Computed values

A Ga atom (with a share of the trapped electrons; neighbours O at 1.84, 1.84, 1.86 and 1.89 Å; nearest metal Ga at 2.70 Å; 2.25 Å from the defect) at an O vacancy (charge 0; the missing O was bonded to 1 In, 1 Ga and 2 Zn; nearest metals In at 1.9 Å, Zn at 2.0 Å, Zn at 2.2 Å, Ga at 2.3 Å and Zn at 3.6 Å) in low-density non-crystalline InGaZnO$_{4}$ (mass density 5.53 g/cm³) was studied in r²SCAN (remark: such values missed their lab check; a learned potential made the glass; the sign means little, as η is near 1), where its ⁷¹Ga C_Q equals 17.3 MHz and its electric field gradient asymmetry parameter equals 0.87.

Within HSE06 on r2SCAN geometries, a Ga atom (bonded to 4 O at 1.80 to 1.86 Å) in amorphous In-Ga-Zn-O (In:Ga:Zn = 2:1:3) (undefected host, quenched structure no. 1) (remark: such values missed their lab check; a learned potential made the glass) is found to have a ⁷¹Ga C_Q of -11.2 MHz.

Within r²SCAN, a Ga atom (bonded to 4 O; 3.73 Å from the defect) at interstitial H (charge +1; as a hydroxyl; nearest metals Ga at 2.4 Å, In at 2.5 Å, Ga at 2.5 Å, Zn at 2.6 Å and Ga at 2.9 Å) in amorphous In-Ga-Zn-O (In:Ga:Zn = 2:2:1) (remark: such values missed their lab check; a learned potential made the glass) is found to have a ⁷¹Ga C_Q of 17.9 MHz and an electric field gradient asymmetry parameter of 0.67.

Within HSE06 on r2SCAN geometries, a Ga atom (bonded to 4 O; to 5 O without the defect; 2.48 Å from the defect) at interstitial H (charge -1; as a hydroxyl; nearest metals Ga at 2.4 Å, Ga at 2.5 Å, In at 2.7 Å, In at 2.7 Å and Ga at 2.7 Å) in amorphous indium-gallium oxide (1:1 In:Ga) (remark: such values missed their lab check; a learned potential made the glass; metals trap two of the electrons, and in HSE06 such forms are almost never as stable as charge +1; includes a lasting rearrangement of the glass) is found to have a ⁷¹Ga C_Q of 18.9 MHz.

Within LAK on r2SCAN geometries, a Ga atom (bonded to 4 O and 1 H; to 4 O without the defect; 1.66 Å from the defect) at an O vacancy holding one H (charge -1; as H on metal; the missing O was bonded to 3 Ga; nearest metals Ga at 1.7 Å, Ga at 1.8 Å, Ga at 2.5 Å, Ga at 3.0 Å and Ga at 3.7 Å) in amorphous Ga$_{2}$O$_{3}$ (a-Ga$_{2}$O$_{3}$) (remark: such values missed their lab check; a learned potential made the glass; metals trap two of the electrons, and in HSE06 such forms are almost never as stable as charge +1) is found to have a ⁷¹Ga C_Q of 22.0 MHz.

Within r²SCAN, a Ga atom (bonded to 5 O; to 6 O without the defect; 2.21 Å from the defect) at an O vacancy holding two H (charge +2; as one H on metal and a hydroxyl; the missing O was bonded to 4 Ga; nearest metals Ga at 1.8 Å, Ga at 2.0 Å, Ga at 2.2 Å, Ga at 2.2 Å and Ga at 3.3 Å) in amorphous In-Ga oxide (In:Ga = 1:2) (remark: such values missed their lab check; a learned potential made the glass) is found to have a ⁷¹Ga C_Q of 19.6 MHz and an electric field gradient asymmetry parameter of 0.70.

Within r2SCAN with semicore states, a Ga atom (bonded to 4 O at 1.81 to 1.95 Å) in amorphous In-Ga-Zn-O (In:Ga:Zn = 1:3:2) (undefected host, quenched structure no. 3) (remark: such values missed their lab check; a learned potential made the glass) is found to have a ⁷¹Ga C_Q of -31.0 MHz.

Within r²SCAN, a Ga atom (bonded to 4 O; 3.54 Å from the defect) at an O vacancy holding one H (charge -1; as H on metal; the missing O was bonded to 3 Ga; nearest metals Ga at 1.5 Å, Ga at 1.6 Å, Ga at 2.1 Å, Ga at 2.7 Å and Ga at 3.4 Å) in amorphous In-Ga-Zn oxide (In:Ga:Zn = 1:4:1) (remark: such values missed their lab check; a learned potential made the glass; metals trap two of the electrons, and in HSE06 such forms are almost never as stable as charge +1) is found to have a ⁷¹Ga C_Q of 16.9 MHz and an electric field gradient asymmetry parameter of 0.61.

A Ga atom (bonded to 4 O at 1.81 to 1.92 Å) (the lower in coupling of 2 such) in amorphous gallium-zinc oxide (1:2 Ga:Zn) (undefected host, quenched structure no. 1) was studied in r2SCAN with semicore states (remark: such values missed their lab check; a learned potential made the glass; the sign means little, as η is near 1), where its ⁷¹Ga C_Q equals -27.7 MHz.

Within HSE06 on r2SCAN geometries, a Ga atom (bonded to 4 O; 3.92 Å from the defect) at interstitial H (charge +1; as a hydroxyl; nearest metals Ga at 2.4 Å, In at 2.6 Å, In at 2.7 Å, In at 2.9 Å and In at 3.0 Å) in amorphous In-Ga-Zn-O (In:Ga:Zn = 1:2:1) (remark: such values missed their lab check; a learned potential made the glass) is found to have a ⁷¹Ga C_Q of -10.9 MHz.

A Ga atom (bonded to 4 O at 1.81 to 1.85 Å) in amorphous In-Ga-Zn-O (In:Ga:Zn = 3:1:2) (undefected host, quenched structure no. 1) was studied in r2SCAN with semicore states (remark: such values missed their lab check; a learned potential made the glass), where its ⁷¹Ga C_Q equals 22.2 MHz.

A Ga atom (bonded to 5 O; 2.96 Å from the defect) at interstitial H (charge -1; as H on metal; nearest metals In at 1.8 Å, In at 2.0 Å, In at 3.0 Å, Ga at 3.0 Å and Zn at 3.2 Å) in amorphous In-Ga-Zn-O (In:Ga:Zn = 2:1:2) was studied in r²SCAN (remark: such values missed their lab check; a learned potential made the glass; usually not the lowest form at this charge), where its ⁷¹Ga C_Q equals 25.6 MHz and its electric field gradient asymmetry parameter equals 0.86.

A Ga atom (bonded to 4 O; 3.64 Å from the defect) at an O vacancy (charge 0; the missing O was bonded to 3 Ga; nearest metals Ga at 1.5 Å, Ga at 1.8 Å, Ga at 2.1 Å, Ga at 3.2 Å and Ga at 3.5 Å) in amorphous indium-gallium oxide (1:5 In:Ga) was studied in r²SCAN (remark: such values missed their lab check; a learned potential made the glass), where its ⁷¹Ga C_Q equals -19.9 MHz and its electric field gradient asymmetry parameter equals 0.81.

Within LAK on r2SCAN geometries, a Ga atom (bonded to 4 O; 3.71 Å from the defect) at an O vacancy (charge 0; the missing O was bonded to 3 In and 1 Zn; nearest metals Zn at 1.8 Å, In at 1.9 Å, In at 2.1 Å, In at 2.2 Å and In at 3.6 Å) in amorphous In-Ga-Zn-O (In:Ga:Zn = 2:1:1) (remark: such values missed their lab check; a learned potential made the glass; includes a lasting rearrangement of the glass) is found to have a ⁷¹Ga C_Q of -10.9 MHz.

A Ga atom (bonded to 4 O; to 5 O without the defect; 2.35 Å from the defect) at an O vacancy holding two H (charge 0; as two H on metals; the missing O was bonded to 3 In and 1 Ga; nearest metals In at 2.2 Å, In at 2.2 Å, In at 2.2 Å, Ga at 2.3 Å and In at 3.1 Å) in amorphous In-Ga-Zn-O (In:Ga:Zn = 4:1:1) was studied in HSE06 on r2SCAN geometries (remark: such values missed their lab check; a learned potential made the glass), where its ⁷¹Ga C_Q equals 13.4 MHz.

A Ga atom (bonded to 4 O; 3.69 Å from the defect) at interstitial H (charge +1; as a hydroxyl; nearest metals Zn at 2.3 Å, Zn at 2.6 Å, Zn at 2.6 Å, In at 2.7 Å and In at 2.8 Å) in amorphous In-Ga-Zn oxide (In:Ga:Zn = 1:1:2) was studied in r²SCAN (remark: such values missed their lab check; a learned potential made the glass), where its ⁷¹Ga C_Q equals 13.3 MHz and its electric field gradient asymmetry parameter equals 0.52.

A Ga atom (bonded to 4 O at 1.81 to 1.94 Å) in amorphous gallium-zinc oxide (5:1 Ga:Zn) (undefected host, quenched structure no. 1) was studied in r2SCAN with semicore states (remark: such values missed their lab check; a learned potential made the glass), where its ⁷¹Ga C_Q equals -21.3 MHz.

A Ga atom (bonded to 4 O; 3.91 Å from the defect) at interstitial H (charge -1; as a hydroxyl; nearest metals Zn at 2.5 Å, Zn at 2.6 Å, Zn at 2.7 Å, Zn at 3.0 Å and Zn at 3.0 Å) in amorphous gallium-zinc oxide (1:5 Ga:Zn) was studied in r²SCAN (remark: such values missed their lab check; a learned potential made the glass; it may ionize in a larger cell; metals trap two of the electrons, and in HSE06 such forms are almost never as stable as charge +1), where its ⁷¹Ga C_Q equals 10.4 MHz and its electric field gradient asymmetry parameter equals 0.79.